First-principles data

| compound | theory | remark | energy of the defect at the boundary minus that of the same defect in bulk WSi2 [eV] |
|---|---|---|---|
| diffusion of the pair of substitutional P and a vacancy on Si sites along the (112)[1-10] symmetric tilt grain boundary in C11b WSi2 | RPBE | not checked against measurements | -1.80 |